Crystal & Space group & Case & Method & HSE06 adsorption energy of CO [eV] \\
\hline
ZnAlAsSe & R3m & (11-20)-oriented surface, slab: large & the study of adsorption in HSE06 (starting from r2SCAN's structures) & -0.47 \\
Ga$_3$Mo$_6$N$_4$ & P-6m2 & (0001)-oriented surface & the study of adsorption in HSE06 (starting from r2SCAN's structures) & -0.48 \\
LiCuZnGeS$_4$ & I-4 & (100)-oriented surface, slab: large & the study of adsorption in HSE06 (starting from r2SCAN's structures) & -0.70 \\
trirutile-type NiTa$_2$O$_6$ & - & (110)-oriented surface, slab: large & the study of adsorption in HSE06 (starting from r2SCAN's structures) & -0.62 \\
V$_8$Ge$_5$C$_4$ & P-6m2 & (0001)-oriented surface & the study of adsorption in HSE06 (starting from r2SCAN's structures) & -0.41 \\
Ag$_2$MoO$_4$ & Fddd & (001)-oriented surface & the study of adsorption in HSE06 (starting from r2SCAN+rVV10's structures) & -0.18 \\
AgAlGeS$_4$ & I-4 & (100)-oriented surface, slab: large & the study of adsorption in HSE06 (starting from r2SCAN's structures) & -0.56 \\
AgTiTaO$_5$ & C2/m & (100)-oriented surface, slab: large & the study of adsorption in HSE06 (starting from r2SCAN's structures) & -0.65 \\
CsBa$_2$Pu$_2$O$_6$F & Cmcm & (100)-oriented surface, slab: large & the study of adsorption in HSE06 (starting from r2SCAN+rVV10's structures) & -0.21 \\
ZnBeTe$_2$ & I-42d & (110)-oriented surface, slab: large & the study of adsorption in HSE06 (starting from r2SCAN+rVV10's structures) & -0.66 \\